DFT results

At the r2SCAN level, MnMoO4 in P4/nbm (remark: not the ground state) shows a crystal density of 5.345 g/cm3, an average nearest-neighbour interatomic distance of 1.883 Å, a lattice parameter a of 5.257 Å, a c of 4.831 Å and a Mn-site bond length averaged over the 8 nearest neighbours of 2.290 Å. In the lab, MnMoO4 (monoclinic, C2/m) shows a density of 4.05 g/cm³ (298 K).

According to r2SCAN, rhombohedral HfCuF<sub>6</sub> in R-3 has a crystal density of 5.359 g/cm3, an average nearest-neighbour interatomic distance of 1.994 Å, a lattice parameter a of 5.232 Å, a c of 13.96 Å and a Cu-site bond length averaged over the 6 nearest neighbours of 2.004 Å.

According to r2SCAN, trigonal CCrMo in P3m1 has a crystal density of 7.920 g/cm3, an average nearest-neighbour interatomic distance of 2.030 Å, a lattice parameter a of 2.948 Å, a c of 13.37 Å and a Cr-site bond length averaged over the 3 nearest neighbours of 1.976 Å.

At the PBEsol level, monoclinic PbVO<sub>3</sub> in P2<sub>1</sub>/m shows a crystal density of 6.932 g/cm3, an average nearest-neighbour interatomic distance of 1.881 Å, a lattice parameter a of 6.199 Å, a lattice parameter b of 3.778 Å, a c of 6.544 Å and a β (conventional cell) of 106.9 deg.

According to r2SCAN, Ba7Bi3S2 in I4/mmm has a crystal density of 5.229 g/cm3, an average nearest-neighbour interatomic distance of 3.193 Å, a lattice parameter a of 5.922 Å, a c of 29.93 Å and a S-site bond length averaged over the 5 nearest neighbours of 2.985 Å.

According to PBEsol, tetragonal Sc<sub>4</sub>IrCo<sub>3</sub> in P4/mmm has a crystal density of 7.603 g/cm3, an average nearest-neighbour interatomic distance of 2.682 Å, a lattice parameter a of 3.109 Å, a c of 12.40 Å and an Ir-site bond length averaged over the 8 nearest neighbours of 2.737 Å.

At the PBEsol level, tetragonal CdAu<sub>5</sub>P in P4/mmm shows a crystal density of 15.17 g/cm3, an average nearest-neighbour interatomic distance of 2.669 Å, a lattice parameter a of 4.201 Å, a c of 6.996 Å and a Cd-site bond length averaged over the 12 nearest neighbours of 2.931 Å.

At the r2SCAN level, W3Si5C8 in P3m1 shows a crystal density of 7.218 g/cm3, an average nearest-neighbour interatomic distance of 1.921 Å, a lattice parameter a of 3.093 Å, a c of 21.88 Å and a W-site bond length averaged over the 4 nearest neighbours of 2.057 Å.

According to r2SCAN, orthorhombic Ba<sub>3</sub>As<sub>2</sub>Si<sub>2</sub> in Immm has a crystal density of 4.857 g/cm3, an average nearest-neighbour interatomic distance of 2.874 Å, a lattice parameter a of 4.651 Å, a lattice parameter b of 4.896 Å, a c of 18.55 Å and an As-site bond length averaged over the 2 nearest neighbours of 2.602 Å.

According to PBEsol, Hf3NbMn4 in Pmmm has a crystal density of 11.94 g/cm3, an average nearest-neighbour interatomic distance of 2.642 Å, a lattice parameter a of 3.086 Å, a lattice parameter b of 4.382 Å, a c of 8.726 Å and an average first-shell bond length around the Hf site of 2.823 Å.

At the PBEsol level, orthorhombic Sr<sub>2</sub>Fe<sub>3</sub>O<sub>5</sub> in Immm shows a crystal density of 5.758 g/cm3, an average nearest-neighbour interatomic distance of 2.064 Å, a lattice parameter a of 3.350 Å, a lattice parameter b of 3.964 Å, a c of 18.36 Å and an average first-shell bond length around the Fe site of 2.021 Å.

According to rVV10, monoclinic MnGeSe<sub>4</sub> in C2/m (ferromagnetic (110) planes stacked antiferromagnetically) has a crystal density of 5.532 g/cm3 and an average nearest-neighbour interatomic distance of 2.517 Å.

At the r2SCAN level, trigonal KPdAu<sub>3</sub>C<sub>6</sub>N<sub>6</sub> in P312 shows a crystal density of 4.728 g/cm3, an average nearest-neighbour interatomic distance of 1.469 Å, a lattice parameter a of 6.706 Å and a Pd-site bond length averaged over the 6 nearest neighbours of 2.187 Å.

According to r2SCAN, tetragonal V<sub>4</sub>Co<sub>5</sub>P<sub>5</sub> in I-4 has a crystal density of 5.918 g/cm3, an average nearest-neighbour interatomic distance of 2.251 Å, a lattice parameter a of 8.319 Å, a c of 5.298 Å and an average first-shell bond length around the P site of 2.471 Å.

According to PBEsol, Co5AuAgIn5 in Cm has a crystal density of 9.403 g/cm3, an average nearest-neighbour interatomic distance of 2.561 Å, a lattice parameter a of 8.834 Å, a lattice parameter b of 5.350 Å, a c of 8.770 Å and a β (conventional cell) of 90.20 deg.

According to r2SCAN+D3(BJ), Hf4Ni4BiSb3 in Amm2 has a crystal density of 10.16 g/cm3 and an average nearest-neighbour interatomic distance of 2.565 Å.